Simulation summary

* Ti2CoNiSi8 (Cmmm), neutral Si-on-Ti antisite, 24-atom cell: PBE mean outward relaxation of the nearest neighbours around the defect 0.009 Å, maximum host-atom displacement 0.026 Å
* 2H-WTe₂: rVV10 (remark: doubtful: it includes the strain energy of another functional's geometry) enthalpy of formation 0.1 eV/atom; vs experiment: WTe2 (Pmn21): formation enthalpy = -38 kJ/mol (single crystal, 298.15 K, fluorine combustion calorimetry)
* PdInSn (P3m1): PBE enthalpy of formation -0.3 eV/atom
* cesium cadmium arsenide (CsCd₄As₃) (R3̄m), (112̄0) facet, 6.7 Å film: r2SCAN surface energy γ 0.4 J m⁻²
* indium manganese iron oxide (In₂MnFeO₆) (P6̄m2), neutral oxygen self-interstitial, 30-atom cell, from the pure elements: PBE (remark: not the ground state) formation energy -0.4 eV
* niobium cobalt telluride (NbCoTe₂), substitutional magnesium impurity at the cobalt site in a sheet, 1 in 8: PBEsol ΔE_sub 0.2 eV
* intermetallic ZrScAg₃Hg₃ (Pm): LDA density of states within about 0.4 eV of the Fermi energy 0.624 states/eV per atom
* C49 TiSi₂, (100) facet, 7.0 Å film: optB88-vdW density of states within about 0.2 eV of the Fermi energy 0.586 states/eV per atom
* Cu₂WS₂Se₂ (Fmm2): PET-MAD-S 1.6+D3(BJ) (machine-learned potential) atomic volume 22 Å^3/atom
* Cd2SnO4 (Pbam), (010) surface, 14.9 Å film: PBE+D3(BJ) (remark: doubtful: it includes the strain energy of another functional's geometry) surface energy γ 1.2 J m⁻²
* potassium sodium niobium sulfide (K₂NaNb₃S₉) (P3m1): PBEsol calculated E_gap 0.4 eV
* cobalt ruthenium silicide (CoRu₃Si₈) (Pm3̄m): PBEsol (remark: doubtful: it includes the strain energy of another functional's geometry) formation energy referenced to the Fm3̄m phases of CoSi₂ and RuSi₂ -12.46 meV atom⁻¹